Computed values

[PBEsol on HSE06 geometries] wurtzite AlN (P63mc), Sc on Al's site next to Y on Al's site, charge -1, spin 1/2, about C1 symmetry, nucleus: Y with 5 N at 2.15 to 3.00 Å, part of the defect, 3.05 Å from the atom with the most spin: net spin on the atom (in its Voronoi cell) = 0.184 electrons
[HSE06 hybrid DFT] monoclinic ZrO2 (P21/c), Hf on Zr's site next to Nb on Zr's site, charge -1, spin 1, about C1 symmetry, nucleus: Zr with 7 O at 2.07 to 2.26 Å, 3.43 Å from the atom with the most spin: net spin on the atom (in its Voronoi cell) = 0.009 electrons, net s spin on the atom (in its PAW sphere) = 0.002 electrons, net d spin on the atom (in its PAW sphere) = 0.006 electrons